Formula & Symmetry & Theory & Volume [Å³/atom] \\
\hline
Si2C3 & R3m & PET-MAD-S 1.6 (machine-learned potential) & 10 \\